DFT results

Task: estimate the MACE-MPA-0 (machine-learned potential) result for Fe2CoPt3 (P4/mmm).
Answer: Voigt–Reuss–Hill shear modulus 95.96 GPa, aggregate Young's modulus Y (VRH) 251.0 GPa, stiffness matrix element C11 395.1 GPa, stiffness matrix element C12 109.1 GPa, stiffness matrix element C13 170.1 GPa and stiffness matrix element C33 277.6 GPa

Q: What does MACE-MPA-0 (machine-learned potential) give for Fe3Pt (I4/mmm) (remark: doubtful: it relaxed to a cell whose proportions differ from the given one's by over 8%)?
A: The Voigt–Reuss–Hill shear modulus is 40.43 GPa, the aggregate Young's modulus Y (VRH) is 112.8 GPa, the stiffness matrix element C11 is 225.1 GPa, the stiffness matrix element C12 is 131.4 GPa, the stiffness matrix element C13 is 186.6 GPa and the stiffness matrix element C33 is 205.3 GPa.

Task: estimate the CHGNet 0.3.0+D3(BJ) (machine-learned potential) result for monoclinic Rb₂VF₂Cl₄ (C2/m, No. 12).
Answer: Voigt–Reuss–Hill shear modulus 5.79 GPa, aggregate Young's modulus Y (VRH) 15.38 GPa, ν_H 0.328, polycrystalline longitudinal sound velocity 2.753 km/s, polycrystalline transverse sound velocity 1.394 km/s and Θ_D (elastic) 159.4 K

Task: estimate the PET-OMat-S (machine-learned potential) result for orthorhombic PtRh₅Al₆ intermetallic (Cmmm, No. 65).
Answer: Voigt–Reuss–Hill shear modulus 69.07 GPa, aggregate Young's modulus Y (VRH) 184.6 GPa, highest Γ-point phonon frequency of the simulation cell 382.4 cm-1, ν_H 0.336, polycrystalline longitudinal sound velocity 5.642 km/s and polycrystalline transverse sound velocity 2.804 km/s

Task: estimate the LDA result for orthorhombic Cd₄SeTe₃ (Amm2, No. 38).
Answer: Voigt–Reuss–Hill shear modulus 15.28 GPa, aggregate Young's modulus Y (VRH) 41.40 GPa, ν_H 0.354, polycrystalline longitudinal sound velocity 3.386 km/s, polycrystalline transverse sound velocity 1.607 km/s and Θ_D (elastic) 169.6 K

Task: estimate the PET-OMat-S (machine-learned potential) result for orthorhombic Pd₈AuIn₂ intermetallic (Immm, No. 71).
Answer: Voigt–Reuss–Hill shear modulus 25.44 GPa, aggregate Young's modulus Y (VRH) 71.10 GPa, ν_H 0.398, polycrystalline longitudinal sound velocity 3.639 km/s, polycrystalline transverse sound velocity 1.500 km/s and Θ_D (elastic) 196.3 K

Q: What does PET-OMat-S (machine-learned potential) give for tetragonal HfZr₂Zn₃ intermetallic (P4/mmm, No. 123)?
A: The Voigt–Reuss–Hill shear modulus is 39.56 GPa, the aggregate Young's modulus Y (VRH) is 105.7 GPa, the stiffness matrix element C11 is 130.2 GPa, the stiffness matrix element C12 is 96.63 GPa, the stiffness matrix element C13 is 96.27 GPa and the stiffness matrix element C33 is 131.1 GPa.

Q: What does PET-MAD-S 1.6 (machine-learned potential) give for monoclinic Al₃BP₄ (Cm, No. 8)?
A: The Voigt–Reuss–Hill shear modulus is 61.86 GPa, the aggregate Young's modulus Y (VRH) is 152.1 GPa, the ν_H is 0.229, the theoretical Vickers hardness (H_v, empirical model) is 9.341 GPa, the polycrystalline longitudinal sound velocity is 8.463 km/s and the polycrystalline transverse sound velocity is 5.016 km/s.